Within HSEsol, rhombohedral TaBSe (space group R-3m) is found to have a density of states within about 0.2 eV of the Fermi level of 0.130 states/eV per atom.
monoclinic Mg-Rh-Au compound Mg8Rh2Au(001) surface (space group C2/m) (film thickness 18.5 Å) was studied in DFT-r2SCAN, where its density of states within about 0.2 eV of the Fermi level equals 0.411 states/eV per atom.
The (11-20) surface of Y2RhZn6 (space group P-3m1) (11.1 Å film) was studied in r²SCAN+SOC, where its density of states within about 0.2 eV of the Fermi level equals 0.581 states/eV per atom.
Within DFT-PBEsol, Fe3Pt2Ni (space group C2/m) is found to have a density of states within about 0.2 eV of the Fermi level of 0.683 states/eV per atom, a spin polarisation near the Fermi level of -47.92 % and a largest spin moment on one atom of 2.831 μB.
tetragonal Pd-Cu-In compound Pd5CuIn4(110) surface (space group P4/mmm) (film thickness 6.8 Å) was studied in DFT-r2SCAN (remark: doubtful), where its density of states within about 0.2 eV of the Fermi level equals 0.400 states/eV per atom.
The (11-20) facet of rhombohedral zirconium gallium nitride (Zr2GaN) (space group R3m) (film thickness 4.8 Å) was studied in HISS, where its density of states within about 0.2 eV of the Fermi level equals 0.479 states/eV per atom.
The (11-20) surface of RuAgCu2 (space group P3m1) (4.0 Å film) was studied in DFT-HSE06, where its density of states within about 0.2 eV of the Fermi level equals 0.264 states/eV per atom, its spin polarisation near the Fermi level equals -8.28 % and its largest spin moment on one atom equals 1.499 μB.
Within DFT-HSE06, rhombohedral Sc-Pt-In compound Sc3Pt4In(10-10) surface (space group R-3m) (film thickness 6.6 Å) is found to have a density of states within about 0.2 eV of the Fermi level of 0.401 states/eV per atom.
Within mBEEF, monoclinic hafnium zirconium cobalt arsenide (HfZrCoAs) (space group P21/m) is found to have a density of states within about 0.2 eV of the Fermi level of 0.689 states/eV per atom.
Mg4Cu2Zn (space group R-3m) was studied in DFT-HSE06, where its density of states within about 0.2 eV of the Fermi level equals 0.251 states/eV per atom.
An ultrathin sheet of hexagonal niobium telluride (NbTe2) (space group P63/mmc) (3 ML) was studied in HSE06+D3(BJ), where its density of states within about 0.2 eV of the Fermi level equals 0.552 states/eV per atom.
The (100) surface of La3Cu (space group Imm2) (3.6 Å film) was studied in BEEF-vdW, where its density of states within about 0.2 eV of the Fermi level equals 1.834 states/eV per atom.
monoclinic Cr-Pd-Au compound CrPd2Au6(001) surface (space group C2/m) (film thickness 18.2 Å) was studied in DFT-PBEsol (remark: not the ground state), where its density of states within about 0.2 eV of the Fermi level equals 0.536 states/eV per atom, its spin polarisation near the Fermi level equals 36.30 % and its largest spin moment on one atom equals 3.448 μB.
Within DFT-PBEsol, the (001) facet of orthorhombic barium tin chloride (Ba3SnCl2) (space group Immm) (film thickness 13.7 Å) is found to have a density of states within about 0.2 eV of the Fermi level of 0.221 states/eV per atom.
Within r²SCAN+SOC, tetragonal Ca-Zn-Ga compound Ca5Zn4Ga(101) surface (space group P4/mmm) (film thickness 10.6 Å) is found to have a density of states within about 0.2 eV of the Fermi level of 0.509 states/eV per atom.
tetragonal Rh-Pt-Ni-Al compound RhPt2Ni2Al5(110) surface (space group P4/mmm) (film thickness 6.2 Å) was studied in DFT-HSE06, where its density of states within about 0.2 eV of the Fermi level equals 0.300 states/eV per atom.
The (001) facet of orthorhombic manganese boride (MnB) (space group Cmcm) (film thickness 17.6 Å) was studied in r²SCAN+rVV10, where its density of states within about 0.2 eV of the Fermi level equals 0.337 states/eV per atom, its spin polarisation near the Fermi level equals 2.30 % and its largest spin moment on one atom equals 3.099 μB.
cubic Y-Ru-Ni compound Y2RuNi (space group Fm-3m) was studied in r²SCAN+rVV10, where its density of states within about 0.2 eV of the Fermi level equals 0.528 states/eV per atom and its mean Fermi velocity equals 4.205 10⁵ m/s.
The (110) facet of tetragonal iron aluminum silicide (Fe4Al3Si) (space group P4/mmm) (film thickness 7.9 Å) was studied in DFT-r2SCAN, where its density of states within about 0.2 eV of the Fermi level equals 0.596 states/eV per atom, its spin polarisation near the Fermi level equals -37.87 % and its largest spin moment on one atom equals 2.483 μB.
Within DFT-r2SCAN, the (0001) surface of Mg3Y2Au4 (space group P-3m1) (9.5 Å film) is found to have a density of states within about 0.2 eV of the Fermi level of 0.529 states/eV per atom.
Within DFT-PBEsol, the (11-20) facet of rhombohedral lanthanum gallium telluride (La2GaTe) (space group R-3m) (film thickness 8.6 Å) is found to have a density of states within about 0.2 eV of the Fermi level of 0.807 states/eV per atom.
A sheet of TaWS3Te (space group Cm) (1 layer) was studied in rVV10, where its density of states within about 0.2 eV of the Fermi level equals 0.592 states/eV per atom.
RhSn4 (space group P4/nbm) was studied in HSE12, where its density of states within about 0.2 eV of the Fermi level equals 0.257 states/eV per atom.
orthorhombic Hf-Zn compound Hf5Zn(010) surface (space group Cmmm) (film thickness 12.9 Å) was studied in DFT-HSE06, where its density of states within about 0.2 eV of the Fermi level equals 0.920 states/eV per atom.
Within DFT-r2SCAN, hexagonal V2NAs(11-20) surface (space group P63/mmc) (film thickness 4.6 Å) is found to have a density of states within about 0.2 eV of the Fermi level of 0.740 states/eV per atom.
Within DFT-r2SCAN, tetragonal Au-Cu compound Au5Cu (space group P4/mmm) is found to have a density of states within about 0.2 eV of the Fermi level of 0.258 states/eV per atom.
SrCaAg (space group C2/m) was studied in DFT-r2SCAN, where its density of states within about 0.2 eV of the Fermi level equals 0.717 states/eV per atom.
An ultrathin sheet of orthorhombic vanadium telluride (VTe5) (space group Cmcm) (2 ML) was studied in HSE06+D3(BJ), where its density of states within about 0.2 eV of the Fermi level equals 0.124 states/eV per atom and its largest spin moment on one atom equals 1.829 μB.
Within DFT-PBEsol, monoclinic Ba-Rh-Pd-Bi compound BaRhPdBi2 (space group P21/m) is found to have a density of states within about 0.2 eV of the Fermi level of 0.617 states/eV per atom, a shear modulus (Hill average) of 25.11 GPa, a Young's modulus (Hill average) of 68.21 GPa, a Poisson's ratio (Hill average) of 0.358, a longitudinal speed of sound in a polycrystal of 3.341 km/s and a transverse speed of sound in a polycrystal of 1.570 km/s.
tetragonal Ca-La-Zn compound Ca2LaZn3(101) surface (space group P4/mmm) (film thickness 10.3 Å) was studied in BEEF-vdW, where its density of states within about 0.2 eV of the Fermi level equals 0.931 states/eV per atom.
hexagonal Sc3Ru3BP2(10-10) surface (space group P-62m) (film thickness 5.6 Å) was studied in r²SCAN+SOC, where its density of states within about 0.2 eV of the Fermi level equals 0.603 states/eV per atom.
hexagonal La2Ni2AsP (space group P-6m2) was studied in GAM, where its density of states within about 0.2 eV of the Fermi level equals 0.704 states/eV per atom.